{"compound": "GeMoO5", "space_group": "P2/c, no. 13", "method": "r²SCAN+U+rVV10", "shear modulus G [GPa]": 52, "elastic modulus (E) [GPa]": 119}
{"compound": "CdS2", "space_group": "Pbca, no. 61", "method": "r²SCAN+rVV10", "shear modulus G [GPa]": 25, "elastic modulus (E) [GPa]": 66}
{"compound": "ThTb6Se8", "space_group": "Cmmm, no. 65", "method": "DFT-r2SCAN", "shear modulus G [GPa]": 38, "elastic modulus (E) [GPa]": 96}
{"compound": "Y4Si3", "space_group": "I-43d, no. 220", "method": "DFT-r2SCAN", "shear modulus G [GPa]": 47, "elastic modulus (E) [GPa]": 117}
{"compound": "Al2Y", "space_group": "P63/mmc, no. 194", "method": "DFT-r2SCAN", "shear modulus G [GPa]": 66, "elastic modulus (E) [GPa]": 157}
{"compound": "SnSr3O", "space_group": "P63/mmc, no. 194", "method": "DFT-r2SCAN", "shear modulus G [GPa]": 36, "elastic modulus (E) [GPa]": 85}
{"compound": "Nb3Zr3Hf2N8", "space_group": "Im-3m, no. 229", "method": "DFT-r2SCAN", "shear modulus G [GPa]": 146, "elastic modulus (E) [GPa]": 376}
{"compound": "Sc4MgN4", "space_group": "I4/m, no. 87", "method": "DFT-r2SCAN", "shear modulus G [GPa]": 119, "elastic modulus (E) [GPa]": 285}